- amorphous SiO2 surface carrying 4.1 × 10¹⁴ OH/cm², band of the Si-O stretch of OH bonded to Si (mixed with the motion of the slab's own bonds; Si-O stretch of O bonded to Mo and Si; the lower in wavenumber of 2 such; 5 modes per cell) at the reacting site after the step O-H* + O-MoCl4* → (O)2MoCl3* + HCl (earlier: MoCl5 binds at O-H and loses Cl as HCl), 1.5 nm² per periodic cell: r2SCAN+rVV10 (remark: one small patch, and a learned potential made the glass; the product may have lower forms) mean bond distance of the stretching bonds 1.610 Å, Cartesian interatomic force constant along the bond 29.5 eV/Å², relative contribution of the named vibration to the band 53 %
- β-Si3N4(0001) with 6.0 NH2 and 6.0 NH per nm², band of the N-H stretch of weakly hydrogen-bonded NH bonded to two Si (one mode per cell) at the reacting site before the step N-HfCl3* + N2H4 → N-HfCl2(NHNH2)* + HCl (earlier: HfCl4 binds at N-H and loses Cl as HCl), 1.5 nm² cell: rev-vdW-DF2 mean bond distance of the stretching bonds 1.034 Å
- Si(001)-2×1 with adsorbed H on all spectator sites, band of the Si-Si stretch of SiH3 bonded to Si (mixed with the motion of the slab's own bonds; one mode per cell) at the reacting site after the step SiH3Cl(g) → SiH3* + Cl* (at the two atoms of one dimer (bare Si and bare Si)), 2.4 nm² per periodic cell: DFT (PBEsol) (remark: the product may have lower forms) mean bond distance of the stretching bonds 2.338 Å
- Ru(0001) with no preadsorbed species, band of the symmetric Ru-Si stretch of SiH bonded to three Ru (one mode per cell) at the reacting site after the step SiH3(NiPr2) → SiH3* + NiPr2*, 1.0 nm² per periodic cell: DFT (PBEsol) (remark: the product may have lower forms) mean bond distance of the stretching bonds 2.336 Å
- Ir(111) with no preadsorbed species, band of the Ir-Si stretch of Si bonded to three C and Ir (mixed with the skeletal bend at Si bonded to three C and Ir; one mode per cell) at the reacting site after the step SiHMe3 → SiMe3* + H*, 1.0 nm² per periodic cell: DFT (PBEsol) (remark: the product may have lower forms) mean bond distance of the stretching bonds 2.429 Å
- (0001)-oriented α-Al2O3 with a hydroxylated surface (15.3 bridging OH sites/nm²), band of the symmetric C-H stretch of CH3 bonded to N (2 modes per cell) at the reacting site before the step O-H* + O-SiMe2(NMe2)* → (O)2SiMe2* + HNMe2 (earlier: SiMe2(NMe2)2 binds at O-H and loses NMe2 as HNMe2), 1.4 nm² per periodic cell: rev-vdW-DF2 mean bond distance of the stretching bonds 1.110 Å
- amorphous InGaZnO4 surface carrying 6.9 × 10¹⁴ OH/cm², band of the Ti-Cl stretch of Cl bonded to Ti (mixed with the Ti-O stretch of OH bonded to Ga and Ti; the higher in wavenumber of 2 such; one mode per cell) at the reacting site after the step O-H* + TiCl4 → O-TiCl3* + HCl, 1.2 nm² per periodic cell: rev-vdW-DF2 (remark: one small patch, and a learned potential made the glass; the product may have lower forms) mean bond distance of the stretching bonds 2.235 Å
- Mo(110) with no preadsorbed species, band of the symmetric C-H stretch of CH3 bonded to C (one mode per cell) at the reacting site after the step ZnEt2 → ZnEt* + Et*, 1.1 nm² per periodic cell: r2SCAN+rVV10 (remark: the product may have lower forms) mean bond distance of the stretching bonds 1.098 Å, Cartesian interatomic force constant along the bond 28.3 eV/Å²
- adsorbate-free Ge(100) with tilted dimers in a p(2×2) arrangement, band of the antisymmetric N-C stretch of CH3 bonded to N (one mode per cell) at the reacting site after the step SiMe3(NMe2) → SiMe3* + NMe2*, 1.3 nm² per periodic cell: r2SCAN+rVV10 (remark: the product may have lower forms) mean bond distance of the stretching bonds 1.452 Å, Cartesian interatomic force constant along the bond 20.2 eV/Å²
- hydroxyl-terminated monoclinic HfO2(-111) with 2.3 terminal and 2.3 bridged OH per nm², band of the O-H stretch of hydrogen-bonded OH bonded to two Hf (the 2nd highest in wavenumber of 3 such; one mode per cell) at the reacting site after the step O-H* + TaCl5 → O-TaCl4* + HCl, 1.3 nm² per periodic cell: rev-vdW-DF2 (remark: the product may have lower forms) mean bond distance of the stretching bonds 1.001 Å